Calculated properties

formula & symmetry & system & theory & calculated energy gap [eV] \\
\hline
TaNbN2 & P-6m2 & at 6 GPa & revTPSS & 0.00 \\
cubic Hf4Ni7Ge6 & Im-3m & - & DFT-r2SCAN & 0.00 \\